Calculated properties

Within HSE06-D3(BJ)//r2SCAN+rVV10, the reaction Ge-H* + TiCl4 → Ge-TiCl3* + HCl (ligand exchange on a hydrogen-ended surface) on H-covered Ge(100)-(2×1) at 1 ML (one H per dimer atom) (lateral cell area of 1.28 nm²) (remark: not checked against measurements) is found to have an activation barrier (from the adsorbed state) of 1.28 eV, a transition-state energy (relative to the separated reactants) of 0.64 eV, a reverse barrier (from the adsorbed products) of 0.35 eV and an overall barrier (largest rise from any state to a later one, desorption included) of 1.28 eV.
Within RPBE//r2SCAN+rVV10, the etch step (*Si)2GeCl2 → the surface without it + GeCl2(g) (GeCl2 leaving; once the site has reacted with 1 Cl2; Ge in place of the reacting Si atom) on Si(100)-(2×1), with one Cl on each dimer atom (1.18 nm² cell) (remark: r2SCAN+rVV10 missed its lab check on barriers; includes the strain of a crowded layer) is found to have an activation barrier of 0.71 eV and a reverse barrier (from the adsorbed products) of 1.14 eV.
The reaction aniline → C6H6N* + H* (by C-H scission) on (0001) surface of ruthenium with all fcc hollow sites occupied by hydrogen atoms (slab cell with a surface area of 1.01 nm²) was studied in r2SCAN+rVV10 (remark: this method missed its lab check on barriers), where its activation barrier (from the adsorbed state) equals 2.24 eV and its transition-state energy (relative to the separated reactants) equals 1.42 eV.
The reaction O-H* + InMe3 → O-InMe2* + CH4 (first ligand exchange) on hydroxylated monoclinic HfO2(001), with 7.6 bridging OH per nm² (lateral cell size 1.06 nm²) was studied in r2SCAN+rVV10 (remark: this method missed its lab check on barriers), where its activation barrier (from the adsorbed state) equals 0.49 eV, its transition-state energy (relative to the separated reactants) equals -0.71 eV, its reverse barrier (from the adsorbed products) equals 1.75 eV and its overall barrier (largest rise from any state to a later one, desorption included) equals 0.49 eV.
The etch step *OH + *OH → *O + H2O(g) (H2O forming from OH and a neighbouring OH; once the site has reacted with 2 HBr) on bare tetragonal SrTiO3(001), SrO-ended (1.21 nm² cell) was studied in rev-vdW-DF2//r2SCAN+rVV10 (remark: not checked against measurements; a higher saddle may lie on the way; the initial surface may have a lower form; the saddle covers only a later part of the step), where its activation barrier equals 0.36 eV and its overall barrier (largest rise from any state to a later one, desorption included) equals 1.37 eV.
Within RPBE//r2SCAN+rVV10, the etch step (*O)2ZrF2 + HF(g) → (*O)ZrF3···*OH (HF adding across the Zr-O back bond; once the site has reacted with 1 HF; Zr in place of the reacting Si atom; the site also has a dative bond to *OH) on α-cristobalite SiO2(101) with 4.9 single Si-OH groups per nm² (A = 1.63 nm² per surface cell) (remark: r2SCAN+rVV10 missed its lab check on barriers) is found to have an activation barrier (from the adsorbed state) of 0.11 eV, a transition-state energy (relative to the separated reactants) of -0.02 eV and a reverse barrier of 0.31 eV.
Within RPBE//r2SCAN+rVV10, the reaction C2H3O* + H2O → C2H4O + OH* at a full inhibitor layer of acetic acid (bound by AcOH → C2H3O* + O* + ½ H2; 3.9 per nm²) on clean Mo(110) (slab cell with a surface area of 1.54 nm²) (remark: r2SCAN+rVV10 missed its lab check on layers' densities and losses) is found to have an activation barrier (from the adsorbed state) of 1.35 eV, a transition-state energy (relative to the separated reactants) of 1.29 eV, a reaction energy (from the separated reactants to the adsorbed products) of 0.44 eV, a reaction energy (from the separated reactants to the separated products) of 0.26 eV, a reaction energy (from the separated reactants to the separated products, with the surface annealed) of -0.34 eV and a desorption energy of the gaseous product of -0.19 eV.
The reaction Cl* + BuSH → SBu* + HCl (BuSH = butanethiol) on Cu(100), with half a layer of Cl in fourfold hollows (c(2×2)) (slab cell with a surface area of 1.01 nm²) was studied in r2SCAN+rVV10 (remark: this method missed its lab check on barriers), where its activation barrier (from the adsorbed state) equals 1.27 eV and its transition-state energy (relative to the separated reactants) equals 0.85 eV.
Within optB88-vdW//r2SCAN+rVV10, the reaction InCp → In* + C5H5* (InCp = (cyclopentadienyl)indium) on OH-terminated amorphous Al2O3 (7.2 OH nm⁻²) (slab cell with a surface area of 1.11 nm²) (remark: r2SCAN+rVV10 missed its lab check on barriers; a higher saddle may lie on the way; one patch of a glass that a learned potential made; other bonds change too; the adsorbed molecule has a nearly broken bond; the slab has a lower form) is found to have an activation barrier (from the adsorbed state) of 1.02 eV.
The reaction Hacac → C5H7O2* + H* (by C-H scission, with further changes of bonds; Hacac = acetylacetone (enol)) on bare TiSi2(001) in the C54 phase (slab cell with a surface area of 1.57 nm²) was studied in r2SCAN+rVV10 (remark: this method missed its lab check on barriers; the slab has a lower form), where its activation barrier (from the adsorbed state) equals 1.50 eV and its transition-state energy (relative to the separated reactants) equals -0.95 eV.
Within rev-vdW-DF2//r2SCAN+rVV10, the reaction HfCp2Cl2 → Hf(C5H5)Cl2* + C5H5* (HfCp2Cl2 = dichlorobis(cyclopentadienyl)hafnium) on clean TiN (100) facet (slab cell with a surface area of 1.16 nm²) (remark: r2SCAN+rVV10 missed its lab check on barriers; the path was followed in a higher electronic state) is found to have an activation barrier (from the adsorbed state) of 1.11 eV and a transition-state energy (relative to the separated reactants) of 0.08 eV.
Within rev-vdW-DF2//r2SCAN+rVV10, the reaction SiHCl3(g) → SiHCl2* + Cl* (dissociative adsorption) at the two atoms of one dimer (bare Ge and bare Ge) on otherwise H-covered Si0.75Ge0.25(001)-2×1, strained to the lattice of Si (−1.0%) (2.36 nm² cell) (remark: r2SCAN+rVV10 missed its lab check on barriers; one random arrangement of the alloy) is found to have an activation barrier (from the adsorbed state) of 0.46 eV, a transition-state energy (relative to the separated reactants) of 0.07 eV, a reverse barrier of 1.51 eV and an overall barrier (largest rise from any state to a later one) of 0.46 eV.
The reaction Cl* + H* → HCl(g) (recombinative desorption) at neighbouring atoms of two dimers in one row (Si-Cl and Si-H) on H-precovered Si(001)-(2×1), reaction site excepted, with one C atom as the nearest non-bonded top-layer neighbour of like type (lateral cell area of 2.36 nm²) was studied in r2SCAN+rVV10 (remark: this method missed its lab check on barriers; a lower path may exist), where its activation barrier equals 2.98 eV, its reverse barrier (from the adsorbed products) equals 0.05 eV and its overall barrier (largest rise from any state to a later one, desorption included) equals 3.13 eV.
Within HSE06-D3(BJ)//r2SCAN+rVV10, the reaction H* + H* → H2(g) (recombinative desorption) at neighbouring atoms of two dimers in one row (Ge-H and Ge-H) on otherwise clean Ge(001)-2×1 with one Sn atom as the first atom's dimer partner (lateral cell area of 2.56 nm²) (remark: r2SCAN+rVV10 missed its lab check on barriers) is found to have an activation barrier of 1.65 eV and a reverse barrier (from the adsorbed products) of 0.75 eV.
The reaction MoCl5 → MoCl4* + Cl* at a full inhibitor layer of 3-hexyne (bound by hexyne → C6H9* + ½ H2; 3.0 per nm²) on bare Pt(111) (1.67 nm² cell) was studied in r2SCAN+rVV10 (remark: not checked against measurements; a surface atom is drawn up, over an unknown barrier; an unconfirmed saddle; the adsorbed precursor is ionized, so this holds only at about one per cell), where its activation barrier (from the adsorbed state) equals 2.43 eV.
The reaction O-H* + GaEt3 → O-GaEt2* + C2H6 (first ligand exchange) on hydroxylated rutile SnO2(110), with 4.7 terminal OH and 4.7 bridging OH per nm² (1.29 nm² cell) was studied in RPBE//r2SCAN+rVV10 (remark: r2SCAN+rVV10 missed its lab check on barriers; other bonds change too; sensitive to the slab's thickness), where its activation barrier (from the adsorbed state) equals 0.73 eV, its transition-state energy (relative to the separated reactants) equals 1.14 eV, its reverse barrier (from the adsorbed products) equals 2.10 eV and its overall barrier (largest rise from any state to a later one, desorption included) equals 1.14 eV.
The reaction Si-O + HF → Si-F + H-O of one molecule with one Si-O bond in SiO2 (amorphous, Si:OH = 6:1, model formula Si36O75H6) (for the bond that gave the lowest TS in the search) was studied in PBE0-D3(BJ) on r2SCAN+rVV10 geometries (remark: barely checked against measurements; the glass is a bond-switching model; probably about 0.2 eV too low, to judge by coupled cluster on molecules; the attacked bond doesn't fully break), where its activation barrier (from the molecule's lowest state beside the bond) equals 1.02 eV.
Within HSE06-D3(BJ)//r2SCAN+rVV10, the reaction NH2* + H2O2 → OOH* + NH3 (surface group's replacement) on amorphous Si2N2O with 1.7 NH2, 3.4 OH and 3.4 NH per nm² (lateral cell area of 1.18 nm²) (remark: not checked against measurements; its edge-sharing tetrahedra may be unusually reactive; one patch of a glass that a learned potential made) is found to have an activation barrier (from the adsorbed state) of 0.79 eV, a transition-state energy (relative to the separated reactants) of 0.08 eV and a reverse barrier (from an intermediate) of 1.03 eV.
The ligand transfer F* + GeCl4 → Cl* + GeFCl3, which hands Cl to a top Al atom (originally bonded to 6 F) on sixfold-coordinated site on the α-AlF3 (01-12) surface (A = 1.92 nm² per surface cell) was studied in ωB97M-V//r2SCAN+rVV10 (remark: r2SCAN+rVV10 missed its lab check on barriers; a lower path may exist; the barrier may be largely the molecule's release from another site; the saddle may be that of another motion), where its activation barrier (from the adsorbed state) equals 0.94 eV, its transition-state energy (relative to the separated reactants) equals 0.23 eV, its reverse barrier (from the adsorbed products) equals 1.19 eV and its overall barrier (largest rise from any state to a later one, desorption included) equals 1.37 eV.
The reaction Si-O + H2O → Si-OH + H-O of one molecule with one Si-O bond in glassy HfSiO4 (for one 1.65 Å Si–O bond chosen for a low-energy transition state, attacked Si bonded to 4 O, leaving O bonded to 1 Si and 2 Hf at 102° and 127° to that bond) was studied in r2SCAN on r2SCAN+rVV10 geometries (remark: barely checked against measurements; a learned potential made the glass; other bonds change too; probably about 0.2 eV too low, to judge by coupled cluster on molecules; the search is unsure in glasses with a metal; the highest of 2 saddles; includes the molecule's move from another atom, where it may react more easily; the attacked bond doesn't fully break; a higher saddle may lie on the way), where its activation barrier (from the molecule's lowest state beside the bond) equals 0.35 eV.
Within r2SCAN+rVV10, the reaction SiH4(g) + H* → SiH3* + H2(g) (exchange with a surface group; the molecule's H atom bonds to the surface group's H atom, and the rest of the molecule stays on the surface) at a surface P atom on H-terminated InP(001)-(2×2) (every dimer bearing a single H, lateral cell area of 1.39 nm²) (remark: not checked against measurements) is found to have an activation barrier (from the adsorbed state) of 1.53 eV, a transition-state energy (relative to the separated reactants) of 1.24 eV, a reverse barrier (from the adsorbed products) of 0.96 eV and an overall barrier (largest rise from any state to a later one, desorption included) of 1.53 eV.
The reaction N-BCl2* + NH3 → N-BCl(NH2)* + HCl (co-reactant's ligand exchange; following N-H* + BCl3 → N-BCl2* + HCl; the grafted B is bonded to one NH of the surface) on β-Si3N4(0001), surface coverage 6.0 NH2 nm⁻² and 6.0 NH nm⁻² (lateral cell area of 1.50 nm²) was studied in RPBE//r2SCAN+rVV10 (remark: r2SCAN+rVV10 missed its lab check on barriers), where its activation barrier (from the adsorbed state) equals 0.34 eV, its transition-state energy (relative to the separated reactants) equals 0.04 eV, its reverse barrier (from the adsorbed products) equals 0.61 eV and its overall barrier (largest rise from any state to a later one, desorption included) equals 0.54 eV.
The reaction Hf(OtBu)4 → Hf(OtBu)3* + OtBu* (Hf(OtBu)4 = tetrakis(tert-butoxo)hafnium) on amorphous MoO3, OH coverage 4.1 nm⁻² (native MoOx model) (slab cell with a surface area of 1.46 nm²) was studied in r2SCAN+rVV10 (remark: this method missed its lab check on barriers; from a constrained structure, not a true saddle; one patch of a glass that a learned potential made), where its activation barrier (from the adsorbed state) equals 0.26 eV and its transition-state energy (relative to the separated reactants) equals -1.15 eV.
The reaction BuSH → SBu* + H* (by S-H scission, opening one of the surface's Si-Ge bonds; BuSH = butanethiol) on Si0.5Ge0.5(100), with OH on each dimer's Si and H on its Ge, on alternate sides of the row (slab cell with a surface area of 1.22 nm²) was studied in HSE06-D3(BJ)//r2SCAN+rVV10 (remark: r2SCAN+rVV10 missed its lab check on barriers; one random arrangement of the alloy), where its activation barrier (from the adsorbed state) equals 1.26 eV and its transition-state energy (relative to the separated reactants) equals 0.52 eV.